Simulation summary

* Co12Pt17 [I-43m]: r2SCAN with spin–orbit coupling orbital moment μ$_L$ of Co for spins parallel to the a axis 0.030 Bohr magnetons
* Ba$_2$MnAs$_2$ [Ibam, No. 72]: r2SCAN+rVV10 Ba 5p electron count per atom (filled states) 6.0, Ba 5p-band center vs. VBM (occupied states) -13.32 eV, Mn 3d electron count per atom (filled states) 5.5, Mn 3d-band center vs. VBM (occupied states) -2.75 eV, As 4s electron count per atom (filled states) 1.8, As 4s-band center vs. VBM (occupied states) -9.65 eV
* titanium(II) selenide (TiSe) [Pnma, No. 62]: DFT-r2SCAN DOS(E$_F$) 0.26 per eV per atom
* MgHfIr2 [P4/mmm]: DFT-r2SCAN electronic density of states N(E$_F$) with SO coupling 0.09 per eV per atom, E$_{coh}$ (SOC) 5.98 eV/atom
* CsLi$_2$BS$_3$ [Pnma, No. 62]: DFT-r2SCAN bandgap pressure coefficient α$_P$ -8.0 meV/GPa, theoretical V(dE_g/dV) 0.19 eV, theoretical hydrostatic deformation potential of the lowest direct gap (dE/d ln V) 0.28 eV, bulk modulus under hydrostatic loading 23.6 GPa
* BiF4 [I4/mmm]: r2SCAN with spin–orbit coupling spin-splitting energy ΔE (VB) 0.00 meV, k-linear spin-splitting coefficient of the valence band 0.00 eV Å, conduction-band spin splitting 0.00 meV, conduction-band spin-splitting coefficient α 0.00 eV Å
* NiGeTaO6 [P42nm]: DFT-r2SCAN magnetic Curie temperature 29 K, molecular-field ordering temperature 38 K, Weiss temperature θ$_W$ 38 K, bandwidth of the spin-wave dispersion 37 meV, spin wave stiffness parameter D$_{sw}$ 109 meV Å², exchange stiffness parameter 0.47 pJ/m
* NiCu$_6$ [R-3m, No. 166]: DFT-r2SCAN mean atomic volume 11.3 Å³/atom
* Sr$_2$Pd$_6$InGe [C2/m, No. 12]: DFT-r2SCAN 46 component of the elastic stiffness tensor in Voigt notation -10.7 GPa
* DyPdSb [P6$_3$mc, No. 186]: DFT-r2SCAN rigidity modulus 45.3 GPa, Young's modulus E 117 GPa, Poisson ratio (ν) 0.29, density ρ 9.68 g/cm3, bulk modulus under hydrostatic loading 92.5 GPa, universal anisotropy index A^U 0.34
* Tl$_2$CdF$_4$ [I4/mmm, No. 139]: DFT-r2SCAN nearest-neighbour Cd–F distance 2.20 Å, nearest-neighbour Tl–F distance 2.59 Å
* ordered Cs$_{0.5}$K$_{1.5}$MgSn [Pm, No. 6]: DFT-r2SCAN magnitude of e²qQ/h at the Mg site 19.4 MHz, highest zero-field quadrupole resonance frequency of the Mg nuclei 5.82 MHz
* PbZnCl4 [I41/amd]: DFT-HSE06 theoretical smallest direct gap 5.10 eV, theoretical band gap including spin-orbit coupling 4.27 eV, theoretical E$_g$^dir (with SOC) 4.36 eV
* AgNi$_2$RuO$_6$ [R3, No. 146]: DFT-r2SCAN molecular-field ordering temperature 642 K, Weiss temperature θ$_W$ -371 K
* Sc$_4$Pd$_2$CuIn [R-3m, No. 166]: DFT-r2SCAN width of the photon-energy range with hyperbolic dispersion 0.00 eV, avg. Im ε$_{inter}$ for λ from 800 to 2500 nm 28
* Mg$_3$GaN [Pm-3m, No. 221]: DFT-r2SCAN unscreened free-carrier plasma energy ħω_p 5.00 eV, lowest plasmon excitation energy 12.17 eV, −Re(ε)/Im(ε) at a wavelength of 633 nm 2.0, fraction of incident sunlight absorbed by an opaque specimen 36 %, T$_{vis}$ of a 10 nm film 57 %, avg. Im ε$_{inter}$ for λ from 800 to 2500 nm 31